First-principles data

[DFT-PBEsol] Na2PbCdCl6 (R3, No. 146), +1.5% [1-100] uniaxial strain, lateral dimensions fixed (remark: without LO-TO splitting): top zone-centre optical mode = 242 cm-1
[PET-OMat-S (machine-learned potential)] BeHgZn2S4 (I-42m, No. 121) (remark: without LO-TO splitting): top zone-centre optical mode = 516 cm-1
[DFT-HSE06] BaAuIn3 (I4mm, No. 107), (110) in-plane biaxial strain of +1% (remark: without LO-TO splitting): top zone-centre optical mode = 141 cm-1
[PET-MAD-S 1.6 (machine-learned potential)] YPt3P (P4mm, No. 99) (remark: without LO-TO splitting): top zone-centre optical mode = 431 cm-1
[PET-OMat-S (machine-learned potential)] Mg2In (Immm) (remark: without LO-TO splitting): top zone-centre optical mode = 234 cm-1
[DFT-r2SCAN] ordered Zn0.25Hg0.75Te (Amm2, No. 38) (remark: without LO-TO splitting): top zone-centre optical mode = 158 cm-1
[DFT-PBEsol] Sr2FeAuP2 (P-6m2) (remark: not the ground state; without LO-TO splitting): top zone-centre optical mode = 310 cm-1
[DFT-HSE06] Ga2Al5As2Sb5 (R3m), +1.2% uniaxial strain along [0001] (remark: without LO-TO splitting): top zone-centre optical mode = 360 cm-1